- an extra Ca atom in amorphous La2Si2O7, Fermi level at mid-gap: DD-PBE0 on r²SCAN geometries (remark: not checked against measurements; a learned potential made the glass) equilibrium charge state 2 e